trigonal Ga6PSb5 (space group P3m1) | r²SCAN | lattice constant a: 4.246 Å | lattice constant c: 21.03 Å
rhombohedral La8P3NS3 (space group R-3m), Te_S defect, 1 in 6 | r2SCAN+SOC (remark: doubtful: it includes the strain energy of another functional's geometry) | substitution energy: 1.72 eV
InAl3As3Sb (space group Cm), (010) surface, 8.3 Å film | r²SCAN | ionization energy: 5.43 eV
Ta3WMo2 (space group P4/mmm), (101) surface, 9.1 Å film | rev-vdW-DF2 | work function: 4.10 eV
tetragonal Cr2La2CSi2 (space group I4/mmm), (100) surface, 6.0 Å film | GGA-PBEsol | spin polarisation near the Fermi level: 4.91 % | largest spin moment on one atom: 1.465 μB
monoclinic CsC2O2 (space group C2/m), H_i^× defect, 40-atom cell | GGA-PBEsol (remark: doubtful) | computed widest gap near the Fermi level: 1.392 eV
rhombohedral NbTa2CrC4 (space group R3m), Zr_Nb defect, 1 in 4 | PET-OMat-S (machine-learned potential) | substitution energy: -0.92 eV
tetragonal ScYTe (space group P4/nmm), (100) surface, 12.6 Å film | r²SCAN | work function: 3.33 eV